Computed values

ordered AlP$_{0.5}$As$_{0.5}$ [R3m, rhombohedral], neutral vacancy on the Al sublattice (V$_{Al}$) (next to 4 P), 32-atom supercell, elemental reference states | PBE+D3(BJ) (remark: doubtful: it includes the strain energy of another functional's geometry) | formation energy: 4.26 eV
Sc9AlIn2N12 [C2/m] | DFT (PBE) (remark: doubtful) | mean electron effective mass: 0.38 m_e
ordered Zr$_{1.5}$Ti$_{0.5}$Te$_{2}$P, free-standing 2D crystal | DFT-LDA | density of states within about 0.4 eV of the Fermi level: 0.424 states/eV per atom
WTaTiN$_{3}$ [P3m1, trigonal], O substituting for N (O$_{N}$) (next to 3 Ta and 3 W), substitution level 1/12 | r2SCAN meta-GGA | lattice constant a: 2.896 Å | lattice constant c: 8.512 Å | mean distance from the doped site to its 6 nearest neighbours: 2.240 Å | change in volume per atom: 0.367 %
NiPt$_{2}$Co [Pmmm, orthorhombic], (1 1 0)-oriented surface, film thickness 4.4 Å | r2SCAN meta-GGA | net magnetic moment: 1.03 μB/atom
tin(IV) oxide [P3$_{2}$21, trigonal], (0001)-oriented surface, film thickness 6.3 Å | MS2 | ionization energy: 7.91 eV; vs observed: SnO2 (P42/mnm): ionisation energy 7.9 eV
CdZr$_{3}$, (111) slab, ~8 Å thick, outermost Cd replaced by Tl | DFT (PBE) | work function: 4.01 eV
MnP-type tungsten monophosphide [Pnma, orthorhombic], (1 0 0)-oriented surface, film thickness 11.4 Å | PET-OMat-S (machine-learned potential) | surface energy: 2.13 J/m2
L12 Fe3Pt [Pm-3m], (111) surface, 6.4 Å film | DFT (PBEsol) | work function: 5.02 eV
AlN [Fm-3m], (110) surface, 5.7 Å film | HSEsol | electron affinity: 3.50 eV; vs observed: AlN (phase not stated): electron affinity 1.9 eV (clean surface, approximate)
lanthanum yttriate [P2$_{1}$/m, monoclinic], (0 1 0)-oriented surface, film thickness 3.8 Å | PBE0@PBE | ionization energy: 6.20 eV
vanadium(II) selenide, (11$\bar{2}$0) slab, roughly 7 angstroms thick | DFT (PBE) (remark: not the ground state) | net magnetic moment: 1.06 μB/atom